DFT results

- SiBr2Cl2 (space group P21/c), (20-1) surface: r2SCAN+rVV10 surface energy 0.1 J/m2
- B33 HfNi (space group Cmcm), (010) surface, no spin: r2SCAN surface energy 1.8 J/m2
- orthorhombic BiFeO3 (010): r2SCAN+U surface energy 0.9 J/m2
- ordered Ba0.125Sr0.875TiO3 (210) (space group Pm-3m): r2SCAN surface energy 1.4 J/m2
- B2 NiGa (110), nonmagnetic calculation: LDA surface energy 1.4 J/m2
- Sc4TlAl (0001) (space group P-6m2): r2SCAN surface energy 1.3 J/m2
- AuCu3-type YIn3 (110) (space group Pm-3m): r2SCAN surface energy 0.8 J/m2
- Ba2Mg3F10 (10-1) (space group C2/m): r2SCAN surface energy 0.7 J/m2
- MgZn2-type YRe2 (10-12): r2SCAN+rVV10 surface energy 2.7 J/m2
- Mg2O(SO4) (space group C2/m), (001) face: r2SCAN surface energy 0.6 J/m2
- Tb4Rh7As6 (111) (space group Im-3m): r2SCAN surface energy 1.3 J/m2
- Y2GeAs (101) (space group Cmcm): r2SCAN surface energy 0.8 J/m2
- Ge3SbTe6 (space group P21/m), (10-1) surface: r2SCAN+rVV10 surface energy 0.2 J/m2
- TiSnS2 (01-12) (space group R-3m): r2SCAN surface energy 0.4 J/m2
- C14 ZrOs2 (10-12): r2SCAN surface energy 2.7 J/m2
- Ba3BiO (space group Pm-3m), (210) surface: r2SCAN+rVV10 (remark: perhaps lowered by a distortion) surface energy 0.5 J/m2
- ScPtCd (0001) (space group P-62m): r2SCAN surface energy 1.1 J/m2
- tetragonal W5Si3 (112): r2SCAN surface energy 2.4 J/m2
- Zr4TaAl3 (111) (space group I4/mcm): PBEsol surface energy 2.0 J/m2
- L12 Pd3Sn (211): r2SCAN+rVV10 surface energy 1.8 J/m2
- Cu2CdSnTe3Se (001) (space group Cm): r2SCAN+rVV10 surface energy 0.4 J/m2
- Pa5Sc3 (104) (space group P4/mmm): r2SCAN surface energy 1.4 J/m2
- Mg2TiIr3 (11-20) (space group P-3m1): r2SCAN surface energy 2.2 J/m2
- ordered In1.75Al0.25Se5 (10-1) (space group Cm): r2SCAN+rVV10 (remark: may be polar) surface energy 0.2 J/m2
- ZnAl2GeN4 (space group I-42m), (102) surface: r2SCAN surface energy 2.3 J/m2
- TbRuGa3 (211) (space group Pm-3m): r2SCAN (remark: perhaps lowered by a distortion) surface energy 1.5 J/m2
- ordered Sb2Se2.25S0.75 (01-1) (space group P-1): r2SCAN+rVV10 surface energy 0.3 J/m2
- CsAg3Te2 (110) (space group C2/m): r2SCAN+rVV10 surface energy 0.4 J/m2
- Cu2ZrTe3 (20-1) (space group C2/m): r2SCAN surface energy 0.2 J/m2
- KRhCd3 (space group Imma), (010) surface: r2SCAN surface energy 0.6 J/m2
- AgGa5O8 (311) (space group F-43m): r2SCAN+rVV10 surface energy 1.0 J/m2
- Mg3Al4Mo(HPO4)4(PO4)4·8H2O (001) (space group P1): r2SCAN (remark: perhaps lowered by a distortion) surface energy 0.6 J/m2